Simulation summary

Calculations on 4H-SnS2 with PBE+D3(BJ) yield a mean atomic volume of 22 A^3/atom.
With PBE+D3(BJ), we obtain for monoclinic Mo2 Nb1 S6 [Cm, monoclinic] a mean atomic volume of 17 A^3/atom.